First-principles data

With DFT (r2SCAN), we obtain for Pt3RhZn4 (#123) (+4.5% shear deformation between [100] and [001]) (remark: without LO-TO splitting) a highest Γ-point phonon frequency of 241 1/cm.
With PET-OMAD-S (machine-learned potential), we obtain for NbW2 (#63) ((100) in-plane biaxial strain of +1.2%) a lowest optical phonon frequency at Γ (imaginary shown as negative) of 119.2 1/cm.
Calculations on HfIn2 (#123) with hybrid DFT (HSE06) yield a C13 of 62.54 GPa, a C33 of 158.3 GPa, a C44 of 19.52 GPa, a Hill-averaged Poisson ratio of 0.342, a polycrystalline longitudinal sound velocity of 3.384 km s⁻¹ and a vt (polycrystal) of 1.659 km s⁻¹.
Calculations on CaIn2LaNi4 (#187) with r2SCAN+rVV10+SOC yield a calculated band gap of 0.00 eV.
Calculations on Al3Ga2RuSc3 (#189) with DFT (PBEsol) yield a ρ(300 K) of 27.3 μΩ-cm.
With DFT (PBEsol), we obtain for CoMgZr (#63) (pressurized to 3 GPa) a lowest optical phonon frequency at Γ (imaginary shown as negative) of 97.39 1/cm.
With DFT (PBEsol), we obtain for F6HfSn (#225) a calculated Eg^dir of 4.482 eV.
With PET-OMAD-S (machine-learned potential), we obtain for Mg3PtGa3Ge2 (P-62m) (remark: without LO-TO splitting) a highest Γ-point phonon frequency of 231 1/cm.
With PET-OMat-S (machine-learned potential), we obtain for GaAlSTeSe (P1) a vt (polycrystal) of 2.092 km s⁻¹ and a θD from the mean sound velocity of 227.5 K.
With SevenNet-l3i5 (machine-learned potential), we obtain for PbB2ZrSO5 (P1) a Hill shear modulus of 27.28 GPa, a Young's modulus (Voigt–Reuss–Hill average) of 69.87 GPa, an ω_max(Γ) of the simulation cell of 1293 1/cm, a mixing energy relative to PbB2ZrO6 and PbB2ZrS6 in the R-3 structure of 6.542 meV/atom, a Hill-averaged Poisson ratio of 0.281 and a polycrystalline longitudinal sound velocity of 4.250 km s⁻¹.
Calculations on GeTe2 (#139) (lattice parameters set to SnTe2 values) with rVV10 yield a density of states N(E) averaged over approximately EF ± 0.2 eV of 0.516 states/eV per atom.
With DFT-LDA, we obtain for Au2Ti (#139) ((100) in-plane biaxial strain of -1.2%) a density of states N(E) averaged over approximately EF ± 0.2 eV of 0.720 states/eV per atom, a Fermi velocity averaged over the Fermi surface of 1.730 10⁵ m/s, a spin polarization near the Fermi level of 15.12 % and a largest on-site spin moment of 0.178 μB.
With DFT (r2SCAN), we obtain for KNaZr2O6 (Cm) an E_f of -2.71 eV atom⁻¹.
With optB88-vdW, we obtain for ZnTeO4 (P2/c) (at 12 GPa) a calculated band gap of 1.25 eV.
With DFT (r2SCAN), we obtain for AsBe2Na2P (#187) a lattice thermal conductivity at 300 K, averaged over x, y and z of 10.02 W/(m K), a κph(300 K) perpendicular to the c axis of 14.01 W/(m K), a κph ∥ c at 300 K of 2.033 W/(m K) and a Tr(κL)/3 at 300 K with zero isotopic mass variance of 10.02 W/(m K).
Calculations on Rb2AuCuSe2 (C2/m) (+2% uniaxial strain along [001]) with HISS yield a calculated band gap of 2.69 eV.
Calculations on cubic Na3S4Sb with hybrid DFT (HSE06) yield a calculated Eg^dir of 3.249 eV.
Calculations on Ba2GeSe4 (Ama2) (-2.4% biaxial strain in the (001) plane, other dimensions held) with DFT (r2SCAN) yield an average nearest-neighbor distance ⟨dNN⟩ of 2.580 Å, a min. Ba–1NN distance of 3.116 Å and a distance from Ba to its farthest first-shell neighbor of 3.860 Å.
Calculations on InS (#58) (+1% equibiaxial strain in (001), other strain components zero) with DFT (r2SCAN) yield a low-frequency dielectric constant of 13.6.
Calculations on Sc2Te2Se (Cc) with AM05 yield an E_f of -1.34 eV atom⁻¹.
With DFT (PBEsol), we obtain for C4Ta3Zr (#221) a density of states N(E) averaged over approximately EF ± 0.2 eV of 0.289 states/eV per atom.
With hybrid DFT (HSE06), we obtain for Al4As4CaSe (#160) a calculated Eg^dir of 1.942 eV.
Calculations on RbCrF6 (R-3) with DFT-LDA yield a magnetic moment of 0.12 μB/atom.
Calculations on BaFeO3 (#221) (-2.25% equibiaxial strain in (001), other strain components zero) with hybrid DFT (HSE06) yield a density of states N(E) averaged over approximately EF ± 0.2 eV of 0.084 states/eV per atom, a spin polarization near the Fermi level of 100 %, a largest on-site spin moment of 3.647 μB, an E_strain of 14.94 meV/atom and an average in-plane normal stress (+ tensile, − compressive) of -9.195 GPa.
With hybrid DFT (HSE06), we obtain for MgNaO2Rb (#15) a cell volume per atom of 16.0 Å³/atom.
With AM05, we obtain for Na2TlPO4 (I-42m) (remark: doubtful) a mh* (harmonic average over directions) of 0.907 m_0.
Calculations on HfN2W (#187) with DFT (PBEsol) yield a cell volume per atom of 12.4 Å³/atom.
Calculations on O6RuTaV (#102) with hybrid DFT (HSE06) yield a largest on-site spin moment of 0.896 μB.
Calculations on HfNbSn (#42) with optB88-vdW yield a density of states N(E) averaged over approximately EF ± 0.4 eV of 0.841 states/eV per atom and a mixing energy relative to Nb2Sn and Hf2Sn in the I4/mmm structure of 3.475 meV/atom.
With WC, we obtain for BrHIn (#12) an E_f of -0.49 eV atom⁻¹.
Calculations on CdMgSe2TeZn (#8) with HISS yield an electron effective mass of 0.15 m_0.
With PET-OMat-S (machine-learned potential), we obtain for Sr2IrRuFe2Si4 (C222) (remark: without LO-TO splitting) a highest Γ-point phonon frequency of 430 1/cm.